Formula; Space group; Case; Theory; Mean distance from Sb to its 6 nearest neighbours [Å]
Na2BiSbS3Se; Imm2; 1 + 1 superlattice; GGA-PBE; 2.836
TaSbNb2C2S2; Pmm2; 1 + 1 superlattice; GGA-PBEsol; 2.838